DFT results

Crystal  Symmetry  System  Method  Remark  Surface energy per unit area [J m⁻²]
bridgmanite (MgSiO3)  -  (100) facet, 9.9 Å thick layer  rigid-ion Morse (force field)  -  1.80
ZnCdSeTe(11-20) slab  R3m  8.8 Å thick layer  GGA-PBEsol  doubtful: it includes the strain energy of another functional's geometry  0.32
CoFeSi4(11-20) slab  R-3m  5.7 Å thick layer  MACE-MPA-0 (machine-learned potential)  -  1.51
Ru3Re(0001) slab  P6_3/mmc  6.4 Å thick layer  GGA-PBEsol  -  3.05